Calculated properties

Compound	Case	Functional	Shortest As(adsorbate)-Ir(surface) bond length [Å]
AsH3 on the 0.25 ML fcc-O (2×2) precovered Ir(111) surface	0.98 intact molecules per nm²	rev-vdW-DF2	2.40